SmNaTe2 [R-3m], (11-20) slab, 4.5 Å slab / r2SCAN meta-GGA / largest single-site spin moment (m_max) 5.404 Bohr magnetons
AlGa6AsSb6 [R3m], neutral Al-on-Sb antisite (site 5 of 6), 42 atoms/cell / HSE06 hybrid DFT / density of states within about 0.4 eV of the Fermi energy 0.151 states/eV per atom
In2Ag2Se3Te [C2], Ga substitutional on In, substitution level 1/8 / vdW-DF2 (remark: doubtful: it includes the strain energy of another functional's geometry) / substitution energy -0.04 eV
Bi2Ca2Sr2S [I4/mmm], (1 0 0) slab, 10.3 Å slab / BEEF-vdW (remark: doubtful: it includes the strain energy of another functional's geometry) / surface formation energy 0.54 J/m^2
Ta3Ge2 [P4/mbm], neutral Ta monovacancy (6-fold site), 30 atoms/cell / HSE06 hybrid DFT / density of states within about 0.4 eV of the Fermi energy 0.319 states/eV per atom
CoLaBC [Cc] / MACE-MPA-0 (machine-learned potential) / bulk modulus K 145 GPa
Bi2Te2S [P-1], neutral S monovacancy, 30-site supercell, all Δμ = 0 relative to the elemental phases / DFT (PBEsol) (remark: doubtful) / defect formation energy 0.92 eV
Pd3NiSe6 [R3], S substituting for Se (site 1 of 2), 1 in 24 / r2SCAN meta-GGA (remark: doubtful) / density of states within about 0.4 eV of the Fermi energy 0.481 states/eV per atom